DFT (r2SCAN) run on Mg₂Pd₂In (space group P4/mbm) finished: C_abs/V of a small sphere in water (400–700 nm) = 23 μm²/μm³, C_abs/V of a small sphere in water (700–1350 nm) = 2.8 μm²/μm³
DFT (r2SCAN) run on Zr₃Pd₄P₃ (space group Pnma) finished: C_abs/V of a small sphere in water (400–700 nm) = 12 μm²/μm³, C_abs/V of a small sphere in water (700–1350 nm) = 4.1 μm²/μm³
DFT (r2SCAN) run on La₃Rh₄Ga₄ (space group I-43m) finished: C_abs/V of a small sphere in water (400–700 nm) = 16 μm²/μm³, C_abs/V of a small sphere in water (700–1350 nm) = 6.5 μm²/μm³
DFT (r2SCAN) run on TiVPtZn (space group F-43m) finished: C_abs/V of a small sphere in water (400–700 nm) = 8.7 μm²/μm³, C_abs/V of a small sphere in water (700–1350 nm) = 1.1 μm²/μm³
DFT (r2SCAN) run on Cu3Ag2In8 (space group Cmmm) finished: C_abs/V of a small sphere in water (400–700 nm) = 8.2 μm²/μm³, C_abs/V of a small sphere in water (700–1350 nm) = 2.3 μm²/μm³
DFT (r2SCAN) run on LaCo₂Al (space group P6₃/mmc) finished: C_abs/V of a small sphere in water (400–700 nm) = 20 μm²/μm³, C_abs/V of a small sphere in water (700–1350 nm) = 4.8 μm²/μm³
DFT (r2SCAN) run on Y₂Rh₅SnSi₂ (space group P4/mbm) finished: C_abs/V of a small sphere in water (400–700 nm) = 17 μm²/μm³, C_abs/V of a small sphere in water (700–1350 nm) = 5.3 μm²/μm³
DFT (r2SCAN) run on Mg7Ga (space group I4/mmm) finished: C_abs/V of a small sphere in water (400–700 nm) = 5.7 μm²/μm³, C_abs/V of a small sphere in water (700–1350 nm) = 1.2 μm²/μm³
DFT (r2SCAN) run on Ba₂MgAl₃Sn₄ (space group P-4m2) finished: C_abs/V of a small sphere in water (400–700 nm) = 11 μm²/μm³, C_abs/V of a small sphere in water (700–1350 nm) = 5.7 μm²/μm³
DFT (r2SCAN) run on omega-phase zirconium finished: C_abs/V of a small sphere in water (400–700 nm) = 11 μm²/μm³, C_abs/V of a small sphere in water (700–1350 nm) = 4.5 μm²/μm³
DFT (r2SCAN) run on Nb₆PtC₄ (space group Cmcm) finished: C_abs/V of a small sphere in water (400–700 nm) = 14 μm²/μm³, C_abs/V of a small sphere in water (700–1350 nm) = 4.6 μm²/μm³
DFT (r2SCAN) run on Y₂Au₇Al₁₂ (space group P-3) finished: C_abs/V of a small sphere in water (400–700 nm) = 13 μm²/μm³, C_abs/V of a small sphere in water (700–1350 nm) = 4.4 μm²/μm³